According to rev-vdW-DF2, Ru(OH)* on Ru(0001) has a net Bader charge on the adsorbate of -0.07 e, a work function change on adsorption (one adsorbate per 1.02 nm²) of -0.06 eV and a highest harmonic wavenumber of the adsorbate of 3646 cm-1.

At the r2SCAN+rVV10 level, FNO adsorbed on the α-cristobalite SiO2 (101) surface (4.9 single silanols nm⁻²) (intact molecule, surface coverage 0.61 nm^-2) shows a net Bader charge on the adsorbate of -0.01 e and a vacuum level shift on adsorption of -0.23 eV.

According to rev-vdW-DF2, atomic C on Mo(321) has a net Bader charge on the adsorbate of -1.18 e, a work function change on adsorption (one adsorbate per 1.11 nm²) of 0.06 eV and a highest harmonic wavenumber of the adsorbate of 482 cm-1.

At the rev-vdW-DF2 level, CH2CH* on Ir(211) shows a net Bader charge on the adsorbate of -0.20 e, a work function change on adsorption (one adsorbate per 1.09 nm²) of -0.32 eV and a highest harmonic wavenumber of the adsorbate of 3086 cm-1.